Calculated properties

1. low-density a-InGaZnO4 (ρ = 5.53 g/cm³), O atom (bonded to 2 In and 1 Ga; 3.79 Å from the defect) at an O vacancy holding one H (charge -1; as H on metal; the missing O was bonded to 4 In; nearest metals In at 1.9 Å, In at 2.0 Å, In at 2.5 Å, In at 2.7 Å and Ga at 3.6 Å): LAK on r2SCAN geometries (remark: such values missed their lab check; a learned potential made the glass; metals trap two of the electrons, and in HSE06 such forms are almost never as stable as charge +1; includes a lasting rearrangement of the glass) C_Q(¹⁷O) 6.39 MHz